First-principles data

Interstitial Mg in Ga2SiTe (I-42d) was studied in r²SCAN+rVV10, where its voltage for one added Mg atom equals -0.73 V, its volume that one added Mg atom takes up equals 23.2 Å³ and its change of the cell's net moment with one Mg atom added equals 0.00 μB.
An interstitial magnesium atom (Mg_i) in orthorhombic Ba2Fe6O11 (Pnnm, no. 58) was studied in r²SCAN+U (remark: with one Fe atom pushed out of its site), where its voltage for one added Mg atom equals 0.82 V and its volume that one added Mg atom takes up equals 12.9 Å³.
An interstitial magnesium atom (Mg_i) in monoclinic Al3N4Sc (Cm, no. 8) was studied in r²SCAN, where its voltage for one added Mg atom equals -2.59 V, its volume that one added Mg atom takes up equals 18.9 Å³ and its change of the cell's net moment with one Mg atom added equals 0.00 μB.